First-principles data

| compound | system | theory | remark | EB(O 1s) (adsorbate-free surface E_vac = 0, calibrated to one experimental line) [eV] | XPS chemical shift of O 1s from the substrate component [eV] |
|---|---|---|---|---|---|
| α-cristobalite SiO₂(101) surface carrying 4.9 Si-H per nm² | O atom (in HO2; bonded to H and O; donating an H bond to O) of reacted O3 (split into OH (with H from the slab, on Si) and HO2 (with H from the slab, on Si)), surface coverage 0.61 nm⁻² | PBEsol ΔSCF on r2SCAN+rVV10 geometries | its lab check passed, but had no case like this; other products may be lower; less sure, as electrons probably drifted into a level that the hole pulls down | 539.33 | 1.63 |
| hydroxylated (1̄11) surface of monoclinic HfO₂ with 2.3 terminal and 2.3 bridging OH groups per nm² | O atom (bonded to C and Hf; one of 2 alike) of intact adsorbed Hf(OtBu)4, surface coverage 0.57 nm⁻² | PBEsol ΔSCF on r2SCAN+rVV10 geometries | its lab check passed, but had no case like this | 535.61 | 0.26 |